formula; space group; case; functional; remark; result
the reaction Mo((CH3)3CN)2(N(CH3)2)2* → Mo(CH3C(CH2)(CH3)N)((CH3)3CN)(N(CH3)2)2* + H* on Si-terminated tetragonal MoSi2(112) precovered with 4.8 H per nm²; -; 1.65 nm² cell; rev-vdW-DF2; "this method missed its lab check on clean surfaces' barriers; it binds differently on the clean surface"; change in apparent activation energy relative to the clean surface, both measured from the gas phase 0.15 eV
α-cristobalite SiO2(101) with 4.9 single silanols per nm²; -; "reaction O-AlBr2* + NH3 → O-AlBr(NH2)* + HBr (co-reactant's ligand exchange; following O-H* + AlBr3 → O-AlBr2* + HBr; the grafted Al is bonded to one O and one OH of the surface), 1.63 nm² cell"; r²SCAN+rVV10; "the saddle covers only part of the step; the saddle may be that of another motion; charges from the smooth valence density"; "atoms-in-molecules (Bader) charge on the reacting oxygen in the activated complex -1.45 e; atoms-in-molecules (Bader) charge on the reacting aluminum in the activated complex 2.39 e; atoms-in-molecules (Bader) charge on the reacting bromine in the activated complex -0.69 e; atoms-in-molecules (Bader) charge on the reacting nitrogen in the activated complex -1.65 e"
decomposition of SiCl3N(C(CH3)(NCH(CH3)2))(CH(CH3)2)* into SiCl2N(C(CH3)(NCH(CH3)2))(CH(CH3)2)* and Cl* on the Ni/Si termination of NiSi(010) (b < a < c axis convention); -; -; rev-vdW-DF2; this method missed its lab check; TS energy vs. gas-phase reactant -0.75 eV
gaseous W(CO)(NO); -; name: carbonyl(nitrosyl)tungsten; G0W0@ωB97X-D3(BJ)//ωB97X-D3(BJ); not checked against measurements; "binding energy of occupied level 13, counted from the highest, with levels of like energy grouped 18.1 eV; binding energy of occupied level 14, counted from the highest, with levels of like energy grouped 21.4 eV; binding energy of occupied level 15, counted from the highest, with levels of like energy grouped 33.4 eV; binding energy of occupied level 16, counted from the highest, with levels of like energy grouped 34.6 eV"
atomic C on the N-terminated ε-TaN(10-11) surface; -; 1.2 C atoms/nm², most stable site; rev-vdW-DF2; this method missed its lab check on pure metals; reaction energy ΔE for CH4(g) + * → C* + 2 H2(g) (negative if exothermic) 1.78 eV
one Mg atom on free-standing monolayer 1T-PtSe2 with one Pt vacancy; -; at the transition state for passing through; r²SCAN+rVV10; -; "z coordinate relative to the sheet's mid-plane 2.67 Å; QTAIM charge of Mg 1.39 e; nearest-neighbor Mg–Se distance 2.53 Å; sheet distortion energy (E_dist) 0.43 eV"
SiH2I2* → SiHI2* + H* on Co-precovered Co/Si-terminated CoSi(100) (20.5 Co/nm²); -; 1.17 nm² cell; RPBE//rev-vdW-DF2; "not checked against measurements; an adsorbed state may be short-lived; it may split as it lands"; ΔE_rxn (species adsorbed separately) -1.69 eV
acidic Al–P hydrolysis (cluster: Al(OH)2(H2O)-PH2, model for: AlP, etchant: aq. H3O⁺); -; 3 further explicit waters, etchant at 1 mol/L, hydrolysis; ωB97M-V/C-PCM//B3LYP-D4; "this method missed its lab check; the metal has fewer neighbors than in many solids, so may react far more easily than its film; the metal may hold too few waters; ωB97M-V's barriers on metals are below measured ones"; "activation free energy at 25 °C (largest rise from the reactants or any earlier minimum) 39.1 kJ mol⁻¹; common logarithm of the transition-state theory (TST) rate per bond per second in 1 molar etchant at 25 °C 5.9"
ZnInGaO4; R3m; Pt on Ga's site, ordered model, charge -1, Pt relaxed off the site, no free-carrier scattering, averaged over directions; r²SCAN + T-matrix and Boltzmann transport; "this method missed its lab check on dopants that give free carriers; the defect's scattering is probably a little low; the real, disordered material conducts heat much less well"; "number density of defects degrading the 300 K lattice thermal conductivity by 10% 1.8e+19 cm^-3; number density of defects degrading the 300 K lattice thermal conductivity by 50% 3.6e+20 cm^-3"
MoN; Pnma; Cd diffusing by the vacancy mechanism, on Mo's site, paired with a vacancy of Mo, axes b < c < a, rich limits set by the pure elements or spontaneous vacancies, ignoring other compounds; DFT (r2SCAN); "this method missed its lab check; the perfect host can distort, which makes this less sure; a structure wasn't relaxed in its final electronic state; diffusion in real samples may be far faster"; "Ea for diffusion, equilibrium cv, Mo-rich 3.36 eV; Ea for diffusion, equilibrium cv, N-rich 2.33 eV"
reaction Al(C2H5)2(dmap)* → Al(C2H5)2* + dmap* on Al/Cu-terminated η2-CuAl(001) (axes b < c < a); -; dmap: 1-dimethylamino-2-propoxide; harmonic transition-state theory on rev-vdW-DF2; "this method missed its lab check on barriers; no saddle was found on the path"; "base-10 logarithm of the forward reaction rate constant in s⁻¹ at 200 °C 5.0; base-10 logarithm of the forward reaction rate constant in s⁻¹ at 300 °C 6.7; base-10 logarithm of the forward reaction rate constant in s⁻¹ at 400 °C 7.9; log10 of the site-normalized backward rate constant in s⁻¹ at unit coverages, 300 °C 8.8; log₁₀ of the surface reaction probability per collision from the gas phase at 300 °C 0.0"
substitutionally Zr-doped MgZnO2 (Pmc21), Zr_Mg on 3.12% of the Mg sites, 6.6×10²⁰ cm⁻³; -; ordered alloy, periodic array of neutral dopants, at the undoped r2SCAN lattice, no spin-orbit coupling; TASK on r²SCAN geometries; not checked against measurements; Fermi energy EF above the conduction-band minimum (CBM) 1.028 eV